Calculated properties

formula; space group; case; functional; result
IrCo3; Imm2; -; HSE; "density of states within about 0.2 eV of the Fermi level 0.365 states/eV per atom; spin polarisation near the Fermi level -21.11 %; largest spin moment on one atom 2.100 μB"
Cu3Ag2Sn; Amm2; uniaxial [100] strain of +3.6%, laterally clamped; WC; density of states within about 0.2 eV of the Fermi level 0.302 states/eV per atom
TaTi2C2; P63/mmc; -; GGA-PBEsol; density of states within about 0.2 eV of the Fermi level 0.631 states/eV per atom
Nb2Ta3Mo4; P-3m1; -; AM05; density of states within about 0.2 eV of the Fermi level 0.747 states/eV per atom